| compound | system | theory | remark | ¹¹⁵In NQCC (C_Q) [MHz] | asymmetry ηQ of the quadrupole coupling tensor |
|---|---|---|---|---|---|
| melt-quenched amorphous InGaZnO4 (quench rate 270 K/ps) | In atom (neighbours O at 2.07, 2.10, 2.16 and 2.17 Å; H at 1.78 Å; nearest metal Zn at 3.14 Å; 1.78 Å from the defect) at an O vacancy holding one H (charge +1; as H on metal; the missing O was bonded to 2 In, 1 Ga and 1 Zn; nearest metals In at 2.0 Å, Zn at 2.2 Å, In at 2.8 Å, Ga at 3.3 Å and Ga at 3.5 Å) | HSE06 on r2SCAN geometries | such values missed their lab check, which had only other elements; a learned potential made the glass; includes a lasting rearrangement of the glass; the sign means little, as η is near 1 | -253 | 0.99 |